Calculated properties

DFT-r2SCAN gives TcW on amorphous Al2O3 (remark: a learned potential made the glass; this method failed a lab check: effective work function on HfO₂) a metal gate effective work function of 4.11 eV.

DFT-r2SCAN gives Pt$_3$Si on amorphous HfO$_2$ (remark: a learned potential made the glass; this method failed a lab check: effective work function on HfO₂) a metal gate effective work function of 4.83 eV.

DFT-r2SCAN gives Sb$_3$W on amorphous SiO$_2$ (remark: a learned potential made the glass) a metal gate effective work function of 4.47 eV, a vacuum work function of the electrode cleaved from the insulator of 4.35 eV and a work of adhesion W$_{ad}$ for rigid separation of 0.067 J/m^2.

DFT-r2SCAN gives IrSc on amorphous SiO$_2$ (remark: a learned potential made the glass) a metal gate effective work function of 3.34 eV, a vacuum work function of the electrode cleaved from the insulator of 2.89 eV and a work of adhesion W$_{ad}$ for rigid separation of 1.98 J/m^2.

DFT-r2SCAN predicts that Hf$_3$Si on amorphous HfSiO$_4$ (remark: a learned potential made the glass; this method failed a lab check: effective work function on HfO₂) has a metal gate effective work function of 3.84 eV.

DFT-r2SCAN predicts that Ga$_3$Pt on amorphous SiO$_2$ (remark: a learned potential made the glass) has a metal gate effective work function of 4.33 eV, a vacuum work function of the electrode cleaved from the insulator of 4.26 eV and a work of adhesion W$_{ad}$ for rigid separation of 0.222 J/m^2.

DFT-r2SCAN predicts that FeNi on amorphous Al2O3 (remark: a learned potential made the glass; this method failed a lab check: effective work function on HfO₂) has a metal gate effective work function of 4.38 eV.

DFT-r2SCAN gives LaNi on amorphous HfO$_2$ (remark: a learned potential made the glass; this method failed a lab check: effective work function on HfO₂) a metal gate effective work function of 3.25 eV.

DFT-r2SCAN predicts that AgV on amorphous ZrO$_2$ (remark: a learned potential made the glass; this method failed a lab check: effective work function on HfO₂) has a metal gate effective work function of 3.94 eV.

DFT-r2SCAN predicts that HfNi on amorphous Al$_2$O$_3$ (remark: a learned potential made the glass; this method failed a lab check: effective work function on HfO₂) has a metal gate effective work function of 3.81 eV.

DFT-r2SCAN predicts that Ru$_3$Tc on amorphous ZrO$_2$ (remark: a learned potential made the glass; this method failed a lab check: effective work function on HfO₂) has a metal gate effective work function of 4.37 eV.

DFT-r2SCAN predicts that BiNb on amorphous ZrO$_2$ (remark: a learned potential made the glass; this method failed a lab check: effective work function on HfO₂) has a metal gate effective work function of 4.36 eV.

DFT-r2SCAN predicts that Ba3Hf on amorphous Al2O3 (remark: a learned potential made the glass; this method failed a lab check: effective work function on HfO₂) has a metal gate effective work function of 3.28 eV.

DFT-r2SCAN gives Au$_3$W on amorphous ZrO$_2$ (remark: a learned potential made the glass; this method failed a lab check: effective work function on HfO₂) a metal gate effective work function of 4.52 eV.

DFT-r2SCAN gives Nb$_3$Ru on amorphous Al$_2$O$_3$ (remark: a learned potential made the glass; this method failed a lab check: effective work function on HfO₂) a metal gate effective work function of 3.77 eV.

DFT-r2SCAN gives Ni on amorphous HfSiO4 (remark: a learned potential made the glass; this method failed a lab check: effective work function on HfO₂) a metal gate effective work function of 4.46 eV.

DFT-r2SCAN predicts that NbSn on amorphous ZrO$_2$ (remark: a learned potential made the glass; this method failed a lab check: effective work function on HfO₂) has a metal gate effective work function of 4.26 eV.

DFT-r2SCAN predicts that Fe$_3$Ti on amorphous ZrO$_2$ (remark: a learned potential made the glass; this method failed a lab check: effective work function on HfO₂) has a metal gate effective work function of 3.99 eV.

DFT-r2SCAN gives Au3W on amorphous SiO2 (remark: a learned potential made the glass) a metal gate effective work function of 4.78 eV, a vacuum work function of the electrode cleaved from the insulator of 4.88 eV and a work of adhesion W$_{ad}$ for rigid separation of 0.213 J/m^2.

DFT-r2SCAN gives Nb$_3$Si on amorphous Al$_2$O$_3$ (remark: a learned potential made the glass; this method failed a lab check: effective work function on HfO₂) a metal gate effective work function of 3.97 eV.

DFT-r2SCAN gives NbPt on amorphous HfO2 (remark: a learned potential made the glass; this method failed a lab check: effective work function on HfO₂) a metal gate effective work function of 4.05 eV.

DFT-r2SCAN predicts that Ti3Ru on amorphous ZrO2 (remark: a learned potential made the glass; this method failed a lab check: effective work function on HfO₂) has a metal gate effective work function of 3.81 eV.

DFT-r2SCAN predicts that Sc$_3$Zr on amorphous SiO$_2$ (remark: a learned potential made the glass) has a metal gate effective work function of 3.44 eV, a vacuum work function of the electrode cleaved from the insulator of 3.04 eV and a work of adhesion W$_{ad}$ for rigid separation of 3.88 J/m^2.

DFT-r2SCAN predicts that OsZr on amorphous HfSiO$_4$ (remark: a learned potential made the glass; this method failed a lab check: effective work function on HfO₂) has a metal gate effective work function of 3.89 eV.

DFT-r2SCAN gives BeY on amorphous Al2O3 (remark: a learned potential made the glass; this method failed a lab check: effective work function on HfO₂) a metal gate effective work function of 3.43 eV.

DFT-r2SCAN gives Zr3Al on amorphous ZrO2 (remark: a learned potential made the glass; this method failed a lab check: effective work function on HfO₂) a metal gate effective work function of 3.68 eV.

DFT-r2SCAN predicts that MgSc on amorphous Al$_2$O$_3$ (remark: a learned potential made the glass; this method failed a lab check: effective work function on HfO₂) has a metal gate effective work function of 3.38 eV.

DFT-r2SCAN predicts that Ga on amorphous HfO$_2$ (remark: a learned potential made the glass; this method failed a lab check: effective work function on HfO₂) has a metal gate effective work function of 3.89 eV.

DFT-r2SCAN predicts that BaSi on amorphous HfSiO$_4$ (remark: a learned potential made the glass; this method failed a lab check: effective work function on HfO₂) has a metal gate effective work function of 3.65 eV.

DFT-r2SCAN gives HfPd on amorphous SiO$_2$ (remark: a learned potential made the glass) a metal gate effective work function of 3.99 eV, a vacuum work function of the electrode cleaved from the insulator of 3.86 eV and a work of adhesion W$_{ad}$ for rigid separation of 1.93 J/m^2.

DFT-r2SCAN predicts that Ir$_3$Zr on amorphous HfO$_2$ (remark: a learned potential made the glass; this method failed a lab check: effective work function on HfO₂) has a metal gate effective work function of 4.38 eV.

DFT-r2SCAN gives Al$_3$Cd on amorphous ZrO$_2$ (remark: a learned potential made the glass; this method failed a lab check: effective work function on HfO₂) a metal gate effective work function of 3.61 eV.